Calculated properties

- W(110) (clean surface), reaction HfI4 → HfI3* + I* at a full inhibitor layer of pyridine (bound by pyridine → C5H4N* + ½ H2; 4.7 per nm²), less one molecule per cell,, cell footprint 1.48 nm², gas pressure set to 10 Pa: transition-state theory on r2SCAN+rVV10 (remark: not checked against measurements; from a constrained structure, not a true saddle; the inhibitors move aside, over an unknown barrier; the rate leaves out the wait in a deeper state, so may be far too fast; the top may be a constrained point on the way into the layer; with estimated vibrations) log10 of the net rate per site in s⁻¹ at 150 °C, for this reaction in the absence of competing ones 4.0, log10 of the net rate per site in s⁻¹ at 250 °C, for this reaction in the absence of competing ones 3.9, log10 of the net rate per site in s⁻¹ at 350 °C, for this reaction in the absence of competing ones 3.9
- SiMe3(NHSiMe3) adsorbed on fluorinated monoclinic HfO2(001), with 7.6 bridging F per nm², adsorbed without dissociation, 0.95/nm²: RPBE-D3//r2SCAN+rVV10 (remark: not checked against measurements; one of several forms of this termination; the surface is metastable, as it has a lower form) electronic adsorption energy ΔE_ads, exothermic negative -0.89 eV
- an interstitial O2 molecule in amorphous In-Zn oxide (In:Zn = 1:2), at a site beside a void where it rests at charge 0 as a triplet O2 molecule, with O bonded to no metal, and O bonded to Zn at 2.34 Å, Zn at 2.44 Å: r²SCAN (remark: a learned potential made the glass; not checked against measurements, and a related check on crystals missed; one site in one model; includes a lasting rearrangement of the glass; in a larger cell the conduction band may take its electrons) defect correlation energy U_eff 0.13 eV
- Si(110) covered with hydrogen except at the reacting site, band of the Si-Si stretch of SiH3 bonded to Si (mixed with the Ge-Si stretch of SiH2 bonded to Ge and Si; one mode per cell) at the reacting site after the step Si2H6(g) → Si2H5* + H* (at two bonded surface atoms (bare Ge and bare Ge)), in-plane cell area of 1.3 nm²: rev-vdW-DF2 (remark: the product may have lower forms) harmonic frequency 435 1/cm
- In-Ga-Zn oxide (amorphous, 5:1:6 metal atomic ratio), In atom (bonded to 6 O; 2.77 Å from the defect) at interstitial H (charge -1; as a hydroxyl; nearest metals Zn at 2.3 Å, In at 2.6 Å, In at 2.8 Å, Zn at 2.9 Å and In at 2.9 Å): r²SCAN (remark: not checked against measurements; a learned potential made the glass; it may ionize in a larger cell; metals trap two of the electrons, and in HSE06 such forms are almost never as stable as charge +1; without the cell's charged background, about 0.2 eV higher per unit of positive charge; with the core hole its sign may differ) In 1s BE shift (initial state only) vs. mean In BE of the defect-free film 0.23 eV, initial-state ΔBE(In 1s) vs. the same atom without the defect 0.06 eV
- SiH₂CH₂CHCH₂(a) → CH₂CHCH₂(a) + SiH₂(a), CoSi(100), Co/Si termination: RPBE//rev-vdW-DF2 (remark: not checked against measurements) ΔE_rxn (species adsorbed separately) 0.32 eV
- Ru(0001), with a full layer of H in fcc hollows, reaction aniline → NHPh* + H* (by N-H scission), 1.01 nm² cell: rev-vdW-DF2//r2SCAN+rVV10 (remark: not checked against measurements) reaction energy with the products still adsorbed, referenced to the separated reactants 1.12 eV
- Si(OEt)4 adsorbed on β-Si3N4(0001) with 6.0 F and 6.0 NH per nm², adsorbed without dissociation, 0.67/nm²: r2SCAN+rVV10 distortion energy of the surface on adsorption 0.04 eV, ΔE_def of the adsorbate 0.20 eV, interaction energy of the deformed adsorbate and surface -1.09 eV, change in nonlocal dispersion energy on adsorption -0.60 eV